Simulation summary

At the r2SCAN level, B2 CuZr shows a D_calc of 7.40 g/cm3, an energy above the convex hull of competing phases of 45 meV atom⁻¹, a cohesive energy Ec of 4.90 eV per atom and a density of states at the Fermi level of 0.51 per eV per atom. When CuZr (amorphous) is measured, the density is 7.3 g/cm³ (metallic glass).

According to r2SCAN, Rb3AgO (space group Pm-3m) has a D_calc of 3.63 g/cm3, an energy above the convex hull of competing phases of 74 meV atom⁻¹ and a cohesive energy Ec of 2.17 eV per atom.

According to PBEsol, As2C2TcTi3 (space group P3m1) has a D_calc of 6.74 g/cm3 and a density of states at the Fermi level of 0.74 per eV per atom.

According to r2SCAN, KPbPd (space group P4/nmm) has a D_calc of 6.31 g/cm3, an energy above the convex hull of competing phases of 9 meV atom⁻¹, a cohesive energy Ec of 2.92 eV per atom and a density of states at the Fermi level of 0.33 per eV per atom.